compound & space group & method & remark & heat of formation [eV atom⁻¹] \\
\hline
SnSi$_4$C & Cm & GGA-PBEsol & doubtful: it includes the strain energy of another functional's geometry & 0.38 \\
Fe$_3$LiO$_2$F$_6$ & P2$_1$/c & PBE+U & - & -2.50 \\
ZnHgSe$_2$ & P3m1 & optB88-vdW & - & -0.38 \\
ZrHf2N4 & R3m & GGA-PBE & doubtful: it includes the strain energy of another functional's geometry & -1.62 \\